DFT results

crystal	space group	case	theory	result	experimental value
cuprite (copper(I) oxide)	-	-	r²SCAN	calculated density 6.21 g/cm³; energy above the lowest-energy combination of other phases 18 meV per atom; E<sub>coh</sub> 4.03 eV atom⁻¹	density = 6 g/cm³ (cubic), cohesive energy = 1094.4 kJ/mol, or 3.7809 eV per atom (standard enthalpy of atomisation at 298 K)
TiRh<sub>3</sub>Te<sub>6</sub>	P-31c	-	PBEsol	calculated density 8.28 g/cm³; Fermi-level density of states 0.63 per eV per atom	-
Li2CoCrO4	R-3m	-	PBE+U	calculated density 4.55 g/cm³	-
N<sub>3</sub>S<sub>4</sub>Cl	Cmcm	-	r2SCAN+D4	calculated density 2.16 g/cm³; energy above the lowest-energy combination of other phases 405 meV per atom	-
VMnF<sub>6</sub>	P2<sub>1</sub>/c	-	r²SCAN	calculated density 3.44 g/cm³; energy above the lowest-energy combination of other phases -17 meV per atom; E<sub>coh</sub> 4.73 eV atom⁻¹	-
caesium chromate (Cs<sub>2</sub>CrO<sub>4</sub>)	P-3m1	-	r²SCAN	calculated density 4.08 g/cm³; energy above the lowest-energy combination of other phases 35 meV per atom; E<sub>coh</sub> 4.45 eV atom⁻¹	Cs2CrO4 (Pnma): density = 4.237 g/cm³
InCuCs<sub>2</sub>Cl<sub>6</sub>	Fm-3m	-	r2SCAN+rVV10	calculated density 4.18 g/cm³; energy above the lowest-energy combination of other phases 16 meV per atom; E<sub>coh</sub> 3.34 eV atom⁻¹	-
FeRaSi<sub>2</sub>O<sub>6</sub>	P4/mmm	-	r2SCAN+U	calculated density 4.79 g/cm³; energy above the lowest-energy combination of other phases -1 meV per atom	-
CuMnBr4	P2/c	-	r2SCAN+U+rVV10	calculated density 4.96 g/cm³; energy above the lowest-energy combination of other phases 77 meV per atom	-
CrSrHO<sub>2</sub>	P4/mmm	-	r²SCAN	calculated density 5.23 g/cm³; E<sub>coh</sub> 4.80 eV atom⁻¹	-
Cs2Pt(CN)6	Fm-3m	-	r2SCAN+rVV10	calculated density 3.13 g/cm³; energy above the lowest-energy combination of other phases 316 meV per atom; E<sub>coh</sub> 5.42 eV atom⁻¹	-
MnSO<sub>4</sub>F	C2/c	-	r²SCAN	calculated density 3.27 g/cm³; energy above the lowest-energy combination of other phases -8 meV per atom; E<sub>coh</sub> 4.48 eV atom⁻¹	-
NbBiBa<sub>2</sub>O<sub>6</sub>	R-3	NSP calculation	r²SCAN	calculated density 7.08 g/cm³; E<sub>coh</sub> 5.68 eV atom⁻¹	-
Os<sub>2</sub>BaAs<sub>2</sub>	I4/mmm	-	PBE	calculated density 10.12 g/cm³; energy above the lowest-energy combination of other phases 153 meV per atom; E<sub>coh</sub> 5.29 eV atom⁻¹; Fermi-level density of states 0.44 per eV per atom	-
Mg<sub>3</sub>CaSe<sub>4</sub>	P3m1	-	r²SCAN	calculated density 3.33 g/cm³; energy above the lowest-energy combination of other phases 73 meV per atom; E<sub>coh</sub> 3.78 eV atom⁻¹	-
chromium monosulfide (CrS)	P6<sub>3</sub>/mmc	-	r²SCAN	calculated density 4.37 g/cm³; energy above the lowest-energy combination of other phases 27 meV per atom; E<sub>coh</sub> 4.09 eV atom⁻¹; Fermi-level density of states 0.40 per eV per atom	density = 4.85 g/cm³ (hexagonal); CrS (phase not stated): cohesive energy = 824 kJ/mol (heats of formation)
Cs2NiI4	P21/m	-	r2SCAN+rVV10	calculated density 4.49 g/cm³; energy above the lowest-energy combination of other phases 26 meV per atom; E<sub>coh</sub> 2.90 eV atom⁻¹	-
Cs2PdAs2	Cmcm	-	PBE	calculated density 4.88 g/cm³; E<sub>coh</sub> 2.75 eV atom⁻¹	-
FeBiPbS<sub>4</sub>	P-1	-	r²SCAN	calculated density 5.55 g/cm³; energy above the lowest-energy combination of other phases 27 meV per atom; E<sub>coh</sub> 3.59 eV atom⁻¹	-
Lu<sub>2</sub>KF<sub>7</sub>	Cmmm	-	PBE	calculated density 5.16 g/cm³; energy above the lowest-energy combination of other phases -7 meV per atom; E<sub>coh</sub> 5.55 eV atom⁻¹	-
WO2Cl2	Pnma	-	PBE	calculated density 3.98 g/cm³; energy above the lowest-energy combination of other phases -30 meV per atom; E<sub>coh</sub> 5.15 eV atom⁻¹	WO2Cl2 (phase not stated): density = 4.67 g/cm³
Co<sub>3</sub>Fe<sub>5</sub>	R-3m	-	r²SCAN	calculated density 8.31 g/cm³; energy above the lowest-energy combination of other phases 2 meV per atom; E<sub>coh</sub> 4.87 eV atom⁻¹; Fermi-level density of states 0.24 per eV per atom	-
La2Co2GeSi	P4mm	-	r²SCAN	calculated density 6.71 g/cm³; energy above the lowest-energy combination of other phases 56 meV per atom; E<sub>coh</sub> 4.92 eV atom⁻¹; Fermi-level density of states 0.37 per eV per atom	-
zirconium monobromide (ZrBr)	R3m	-	PBE	calculated density 5.11 g/cm³; E<sub>coh</sub> 4.60 eV atom⁻¹; Fermi-level density of states 0.47 per eV per atom	-
tetrafluorosilane (SiF<sub>4</sub>)	I-43m	-	PBE+D3	calculated density 2.05 g/cm³	density = 2.12 g/cm³ (cubic)
ordered Hg<sub>0.5</sub>Cd<sub>0.5</sub>S	P-4m2	-	r²SCAN	calculated density 6.09 g/cm³; E<sub>coh</sub> 2.37 eV atom⁻¹	-
germanium diiodide (GeI<sub>2</sub>)	R-3m	-	r2SCAN+rVV10	calculated density 5.06 g/cm³; energy above the lowest-energy combination of other phases -40 meV per atom; E<sub>coh</sub> 2.63 eV atom⁻¹	GeI2 (P-3m1): cohesive energy = 2.31 eV per atom (heats of formation)
thallium(I) selenite (Tl<sub>2</sub>SeO<sub>3</sub>)	P-3m1	-	r2SCAN+rVV10	calculated density 7.32 g/cm³; E<sub>coh</sub> 3.55 eV atom⁻¹	-
Ba4Cu3ReO12	R-3m	-	r²SCAN	calculated density 6.91 g/cm³; energy above the lowest-energy combination of other phases 85 meV per atom; E<sub>coh</sub> 4.99 eV atom⁻¹	-
NaFeSe<sub>2</sub>O<sub>8</sub>	C2/m	-	r²SCAN	calculated density 3.78 g/cm³; energy above the lowest-energy combination of other phases -15 meV per atom; E<sub>coh</sub> 3.90 eV atom⁻¹	-
Mn3O4	I41/amd	-	r²SCAN	calculated density 4.88 g/cm³; energy above the lowest-energy combination of other phases -61 meV per atom; E<sub>coh</sub> 5.09 eV atom⁻¹	density = 4.7 g/cm³ (hausmannite, printed as specific gravity), cohesive energy = 3226.6 kJ/mol (298 K)
VAgF<sub>7</sub>	Cmcm	-	r2SCAN+U	calculated density 3.73 g/cm³	-